BaCaFeN$_2$ (#12) by r2SCAN and HSE06 -> static dielectric constant κ 13.7